Computed values

With r2SCAN, we obtain for rock-salt SnTe a lattice parameter a of 6.376 Å. Experimentally, SnTe (Fm-3m) has a = 6.313 Å (fcc, 298 K).

Calculations on D023 ZrAl₃ in I4/mmm with r2SCAN yield a lattice parameter a of 3.998 Å, a unit-cell parameter c of 17.22 Å, a D_calc of 4.155 g/cm^3, a mean NN distance of 2.828 Å and a shortest interatomic distance of 2.827 Å. As measured, it has a = 4.016, c = 17.32 Å (tetragonal) and a density of 4.098 g/cm³ (X-ray density).